Compound; Symmetry; Case; Theory; Remark; Energy relative to the P6̄2m ordering with 50% unlike pairs [meV/atom]
GeSb₂Zr₆; P6̄2m, No. 189; 42% unlike-species pairs, P6̄2m ordering; rSCAN; doubtful: it includes the strain energy of another functional's geometry; 79.72